HfIr₄Ti₃Y₂ (space group No. 21), +0.8% axial strain in the [100] direction by r2SCAN → lowest optical phonon frequency at Γ (imaginary shown as negative) 66.21 1/cm
CaO₆PdSb₂ (space group No. 146) by r2SCAN (remark: doubtful: this method may have relaxed the cell to another structure than the given one) → lowest optical phonon frequency at Γ (imaginary shown as negative) 44.22 1/cm, mean electronic dielectric constant ε_∞ 5.303